Simulation summary

r²SCAN gives antifluorite lithium telluride an a of 6.500 Å, a D_calc of 3.422 g/cc and a mean nearest-neighbor separation of 2.815 Å. In the lab, it shows a = 6.51 Å (cF12) and a density of 3.39 g/cm³ (fluorite, X-ray).